Computed values

r2SCAN (on a learned potential's structures, which DFT didn't relax again where its forces were small, with any size correction from that potential's own relaxations) run on Na2Sr2(O2)3 [I213, cubic], ion: Na, by: vacancy, directions: 3 finished: 3D Na vacancy migration barrier = 0.51 eV